Simulation summary

At the DD-PBE0 on HSE06 geometries level, Mn at the Ga position paired with P at the N position (MnGa–PN) in GaN (charge +2, spin 1, about C3v symmetry, nucleus: Ga with 3 N at 1.92 Å and 1 P at 2.27 Å, 3.7 Å from the atom with the most spin, mean of 3 alike) (remark: the isotropic part lacks core polarization) shows an isotropic hf interaction constant a of ⁶⁹Ga of 10.5 MHz and a dipolar hyperfine coupling T(⁶⁹Ga) (A∥ = A_iso + 2T) of 2.03 MHz. At the PBEsol on HSE06 geometries level, In on Ga's site next to Mg on Ga's site in β-Ga2O3 in C2/m (charge +1, spin 1, on the Ga site with 6 O at a mean 2.00 Å and the Ga site with 6 O at a mean 2.00 Å, about C1 symmetry, nucleus: Ga with 6 O at 1.92 to 2.12 Å, 2.12 Å from the atom with the most spin) (remark: the isotropic part lacks core polarization) shows an isotropic hf interaction constant a of ⁶⁹Ga of -20.8 MHz and a dipolar hyperfine coupling T(⁶⁹Ga) (A∥ = A_iso + 2T) of 0.20 MHz.